Computed values

At the rev-vdW-DF2//r2SCAN+rVV10 level, the etch step (*Ge)2(*GeH)Ge(OH) + HCl(g) → (*Ge)2(*GeH)GeCl + H2O(g) (HCl replacing OH) on OH/H-terminated Ge(100)-(2×1) (one of each per dimer, all OH on one side of the row) (at the Ge that starts bonded to O at 1.80, Ge at 2.44, Ge at 2.45 and Ge at 2.52 Å, whose 1.80 Å bond breaks, 1.28 nm² cell) (remark: r2SCAN+rVV10 missed its lab check on barriers; a higher saddle may lie on the way; the saddle covers only a later part of the step; the saddle covers only part of the step) shows a reverse barrier (from the adsorbed products) of 0.54 eV.